Calculated properties

tetragonal KAcS2 [P4/mmm] by r2SCAN+rVV10 => B_0 44 GPa
trigonal CoGa4N5 [P3m1] by DFT-r2SCAN => B_0 192 GPa
LiNbGa2 [P4/mmm] by DFT-PBEsol => B_0 112 GPa
triclinic BaAcScZrO6 [P1] by DFT-r2SCAN => B_0 157 GPa